First-principles data

orthorhombic AsNi3Ti2Zr (space group No. 25) / r2SCAN meta-GGA / ρ_calc 7.39 g/cm^3 / formation energy with respect to competing phases 42 meV/atom / atomization energy per atom 5.25 eV atom⁻¹ / density of states at the Fermi level 0.33 per eV per atom
orthorhombic BCTh2 (space group No. 63) / r2SCAN meta-GGA / ρ_calc 10.62 g/cm^3 / formation energy with respect to competing phases 139 meV/atom / atomization energy per atom 6.72 eV atom⁻¹ / density of states at the Fermi level 0.67 per eV per atom
Sr3MgSi8 (space group P-3m1) / r2SCAN meta-GGA / ρ_calc 2.94 g/cm^3 / formation energy with respect to competing phases 91 meV/atom / atomization energy per atom 3.96 eV atom⁻¹
Bi3GaSe6 (space group P21/m) / r²SCAN+rVV10 / ρ_calc 6.87 g/cm^3
monoclinic Al2Mg2O5 (space group No. 8) / r2SCAN meta-GGA / ρ_calc 3.60 g/cm^3 / formation energy with respect to competing phases 43 meV/atom / atomization energy per atom 5.91 eV atom⁻¹
orthorhombic Ge3Pd2Ta (space group No. 26) / r2SCAN meta-GGA / ρ_calc 10.36 g/cm^3 / formation energy with respect to competing phases 43 meV/atom / atomization energy per atom 4.98 eV atom⁻¹ / density of states at the Fermi level 0.33 per eV per atom
monoclinic O3Tl2Zr (space group No. 11), non-spin-polarized / r2SCAN meta-GGA / ρ_calc 8.38 g/cm^3 / atomization energy per atom 5.23 eV atom⁻¹
tetragonal BaMn2P2 (space group No. 139) / r²SCAN+rVV10 / ρ_calc 4.90 g/cm^3 / formation energy with respect to competing phases -213 meV/atom / atomization energy per atom 4.31 eV atom⁻¹
orthorhombic Ba2Nb2O5 (space group No. 63) / r2SCAN meta-GGA / ρ_calc 6.55 g/cm^3 / formation energy with respect to competing phases 46 meV/atom / atomization energy per atom 6.32 eV atom⁻¹ / density of states at the Fermi level 0.26 per eV per atom
V3Mn6C (space group I4/mmm), no spin / r2SCAN meta-GGA / ρ_calc 7.61 g/cm^3 / atomization energy per atom 4.01 eV atom⁻¹ / density of states at the Fermi level 0.977 per eV per atom
orthorhombic Ni5Si (space group No. 65) / r2SCAN meta-GGA / ρ_calc 8.51 g/cm^3 / formation energy with respect to competing phases 28 meV/atom / atomization energy per atom 4.92 eV atom⁻¹ / density of states at the Fermi level 0.82 per eV per atom
tetragonal InN3Ti3 (space group No. 129) / r2SCAN meta-GGA / ρ_calc 5.93 g/cm^3 / formation energy with respect to competing phases 36 meV/atom / atomization energy per atom 6.03 eV atom⁻¹ / density of states at the Fermi level 0.41 per eV per atom